First-principles data

Compound & Symmetry & Method & Remark & Formation energy [eV/atom] \\
\hline
YCuZn & Cmcm & WC & doubtful: it includes the strain energy of another functional's geometry & -0.32 \\
Nb$_4$Rh$_4$SbP$_3$ & P$\bar{4}$3m & PBEsol & - & -0.41 \\
Sc$_3$PS$_2$ & Immm & SevenNet-l3i5 (machine-learned potential) & - & -1.85 \\
In$_2$Al$_2$AsSb$_3$ & P3m1 & optB88-vdW & - & -0.22 \\
Sc$_2$AlGaN$_4$ & C2/m & LDA & doubtful: it includes the strain energy of another functional's geometry & -1.59 \\
TiWAl & P6$_3$/mmc & SCAN+rVV10 & - & -0.23 \\
TaGe2 & Fddd & PBEsol & - & -0.27 \\
TiSn$_2$S$_4$Se$_2$ & P$\bar{3}$m1 & PET-OMat-S (machine-learned potential) & doubtful: it includes the strain energy of another functional's geometry & -0.61 \\